- K2Rb2OI2 (I4/mmm, no. 139): EOM-CCSD average optical absorption energy of the F center from EOM-CCSD 2.12 eV, position of the lowest-energy component of the F-center band from equation-of-motion CCSD 2.075 eV, F-center band splitting (EOM-CCSD) 0.13 eV
- rubidium magnesium chloride (Rb2MgCl4) (I4/mmm, no. 139): EOM-CCSD average optical absorption energy of the F center from EOM-CCSD 2.88 eV, position of the lowest-energy component of the F-center band from equation-of-motion CCSD 2.64 eV, F-center band splitting (EOM-CCSD) 0.37 eV
- rubidium barium iodide (Rb4BaI6) (R-3c, no. 167): EOM-CCSD average optical absorption energy of the F center from EOM-CCSD 2.14 eV, position of the lowest-energy component of the F-center band from equation-of-motion CCSD 1.91 eV, F-center band splitting (EOM-CCSD) 0.58 eV
- Li5ICl4 (R-3m, no. 166): EOM-CCSD average optical absorption energy of the F center from EOM-CCSD 3.38 eV, position of the lowest-energy component of the F-center band from equation-of-motion CCSD 2.33 eV, F-center band splitting (EOM-CCSD) 1.57 eV